Calculated properties

When TaAsBr (R3m, rhombohedral) is calculated with PBE+D3(BJ), the average volume per atom is 21.6 A^3/atom.

We ran DFT (LDA) on the ScInN2(110) surface (P4/mmm, tetragonal) (11.3 Å thin film) and found that its computed minimum vertical band gap is 0.693 eV.